Calculated properties

With DFT (PBEsol), we obtain for Hg4TeSe3 in P-43m a density of 7.979 g/cm³, a mean distance to the nearest neighbour of 2.689 Å, a lattice constant a of 6.239 Å, a mean distance from Te to its 4 nearest neighbours of 2.780 Å and a mean distance from Se to its 4 nearest neighbours of 2.676 Å.

With DFT (PBEsol), we obtain for tetragonal IrCu in P4/mmm, no. 123 a density of 16.45 g/cm³, a mean distance to the nearest neighbour of 2.623 Å, a mean distance from Ir to its 12 nearest neighbours of 2.633 Å and a mean distance from Cu to its 12 nearest neighbours of 2.633 Å.

Calculations on triclinic Se₂S₇ in P1, no. 1 with PBE+D3(BJ) yield a density of 3.016 g/cm³, a mean distance to the nearest neighbour of 2.124 Å, a lattice constant a of 6.153 Å, a lattice constant b of 6.247 Å, a lattice constant c of 6.266 Å and a mean distance from Se to its 2 nearest neighbours of 2.262 Å.

Calculations on monoclinic Zn₄Sr₇BaS₁₂ in Pm, no. 6 with DFT (PBE) yield a density of 3.949 g/cm³, a mean distance to the nearest neighbour of 2.581 Å, a lattice constant a of 8.576 Å, a lattice constant b of 4.105 Å, a lattice constant c of 16.68 Å and a β of the conventional cell of 90.06 °.